First-principles data

We ran r2SCAN with half a core hole on an O atom (neighbours Ga at 1.76 Å (which has 4 O), Ga at 1.79 Å (4 O)) in reduced-density amorphous InGaZnO$_{4}$ (ρ = 5.53 g cm⁻³) (defect-free quenched configuration #5, spectral broadening 1 eV, measured ZnO peak used as the energy calibration standard) (remark: such values missed their lab check; a learned potential made the glass) and found that its onset of the O K-edge absorption (where the cross-section reaches 0.25 Mb) is 531.83 eV, its centroid of the O K-edge absorption (over 528 to 548 eV) is 538.81 eV, its peak energy of the O K-edge absorption (1st of 2 peaks) is 534.8 eV and its peak energy of the O K-edge absorption (2nd of 2 peaks) is 536.6 eV.
When an O atom (of a hydroxyl; neighbours Zn at 1.97 Å (which has 4 O), Zn at 2.01 Å (4 O), Zn at 2.06 Å (4 O); H at 1.006 Å; 1.01 Å from the defect) at interstitial H (charge +1; as a hydroxyl; nearest metals Zn at 2.2 Å, Zn at 2.3 Å, Zn at 2.4 Å, Zn at 2.5 Å and Zn at 2.6 Å) in amorphous indium-zinc oxide (1:5 In:Zn) (1 eV broadening applied, energy calibrant: measured ZnO peak) is calculated with r2SCAN with a full core hole (remark: such values missed their lab check; a learned potential made the glass), the onset of the O K-edge absorption (where the cross-section reaches 0.25 Mb) is 533.96 eV, the centroid of the O K-edge absorption (over 528 to 548 eV) is 539.53 eV and the peak energy of the O K-edge absorption (the only peak) is 538.7 eV.
When the O atom (of those within 4 Å) whose 1s level changes most at an O vacancy (charge 0) in amorphous In-Ga-Zn oxide (In:Ga:Zn = 1:4:1) is calculated with r2SCAN with half a core hole (remark: such values missed their lab check; a learned potential made the glass; some sites may ionize in a larger cell; some sites include a lasting rearrangement of the glass), the onset of the O K-edge absorption (where the cross-section reaches 0.25 Mb, with 1 eV broadening, calibrated to ZnO's measured peak, mean over 32 sites) is 532.08 eV, the onset of the O K-edge absorption (where the cross-section reaches 0.25 Mb, with 1 eV broadening, calibrated to ZnO's measured peak, lowest of 32 sites) is 531.16 eV, the onset of the O K-edge absorption (where the cross-section reaches 0.25 Mb, with 1 eV broadening, calibrated to ZnO's measured peak, highest of 32 sites) is 533.36 eV, the scatter (1σ) of the onset of the O K-edge absorption (over 32 sites) is 0.53 eV, the onset of the O K-edge absorption (where the cross-section reaches 0.25 Mb, with 1 eV broadening, calibrated to ZnO's measured peak, mean over the 8 sites where it's bonded to 3 Ga) is 532.66 eV and the onset of the O K-edge absorption (where the cross-section reaches 0.25 Mb, with 1 eV broadening, calibrated to ZnO's measured peak, mean over the 8 sites where it's bonded to 1 In and 2 Ga) is 532.01 eV.